Simulation summary

HfPtZn4 in #191
functional: MACE-MPA-0 (machine-learned potential)
remark: without LO-TO splitting
highest Γ-point phonon frequency: 218 cm^-1

Ga5PAs3Sb in Imm2
functional: PET-MAD-S 1.6+D3(BJ) (machine-learned potential)
Debye temperature from elastic constants: 322.3 K

NbSe5V in #62
functional: HSE06
D(E) averaged from about 0.4 eV below to about 0.4 eV above E_F: 0.260 states/eV per atom

CN2Ta3Zr3 in #156
functional: r2SCAN
formation energy from the elements: -1.00 eV/atom